r²SCAN predicts that Al₅Se₈ in F4̄3m, No. 216 has a formation energy of -0.88 eV/atom.
r²SCAN predicts that Rh₇Ru₃ in C2/m, No. 12 has a formation energy of 0.03 eV/atom.
In experiments on ZnP2 (P41212), the formation enthalpy is -0.3513 eV/atom (tetragonal, 298 K). r²SCAN predicts that tetragonal ZnP₂ has a formation energy of -0.33 eV/atom.
r²SCAN+rVV10 gives PbS₃ in Aea2, No. 41 a formation energy of -0.27 eV/atom.
r²SCAN gives HfO in Fm-3m a formation energy of -2.11 eV/atom.
r²SCAN predicts that Hf3Ti2Sb3 in P63/mcm has a formation energy of -0.57 eV/atom.
r²SCAN gives ScTi2N2 in C2/m a formation energy of -1.63 eV/atom.
r²SCAN gives ordered Mg₀.₇₅Cd₀.₂₅O in Pmn2₁, No. 31 a formation energy of -2.44 eV/atom.
r²SCAN+rVV10 gives InYBa₂Te₅ in Cmc2₁, No. 36 a formation energy of -1.57 eV/atom.
r²SCAN+rVV10 predicts that AlLiSe₂ in I4̄2d, No. 122 has a formation energy of -1.25 eV/atom.
optB86b-vdW gives TlMgAs in P2₁/m, No. 11 (no spin) a formation energy of -0.35 eV/atom.
r²SCAN gives Cu3Au-type InMg₃ a formation energy of -0.11 eV/atom.
r²SCAN+rVV10 gives ZrZnN₂ in I4₁/amd, No. 141 a formation energy of -1.11 eV/atom.
r²SCAN gives Ni3Ir2 in R-3m (no spin) a formation energy of 0.08 eV/atom.
r²SCAN predicts that AlInO₃ in P6₃/mmc, No. 194 has a formation energy of -2.55 eV/atom.
r²SCAN+rVV10 predicts that MoZn₇Hg₂₄Se₃₂ in C2, No. 5 has a formation energy of -0.33 eV/atom.